{"compound": "Mo₂TeSeS₂", "space_group": "P3m1, No. 156", "method": "r²SCAN+rVV10", "mean phonon frequency [cm-1]": 232, "Debye temperature of the mean phonon frequency [K]": 446, "widest phonon gap [cm-1]": 12, "zero point energy [meV/atom]": 43.2, "isochoric specific heat at 298 K [J/(g K)]": 0.288}